DFT results

Q: What does PBEsol give for a (110)-oriented Pb2SSe surface (P4/mmm, no. 123) (thickness t = 9.0 Å)?
A: The ionisation energy is 4.4 eV.

Q: What does PBE+D3(BJ)+SOC give for BiSbSTe2 (R3m, no. 160) (remark: doubtful: it includes the strain energy of another functional's geometry)?
A: The ΔE_f is -0.2 eV/atom.